First-principles data

Compound, System, Method, Remark, N dopant formation energy with NH3 as the source and H2O as the sink [eV per N]
"free-standing ZrO2 slab (parent phase: monoclinic P21/c, orientation: (-111), cation layers: 6)", "with 2 H2O taken up on each face, doped with 2 N for O and 1 O vacancy per 44 Å² cell, dopants in the outermost cation layer", one-shot HSE06 on r2SCAN+rVV10 orbitals and geometries, not checked against measurements, 1.049
vacuum-separated HfO2 (010) slab containing 6 cation planes and constructed from the non-centrosymmetric orthorhombic structure (space group Pca2_1), "polar axis c, 2×1 cell, bare, doped with 2 N for O and 1 O vacancy per 53 Å² cell, dopants in the middle layers", PBEsol on r2SCAN+rVV10 geometries, not checked against measurements; the doped film is only metastable; includes a rearrangement of a face, 2.498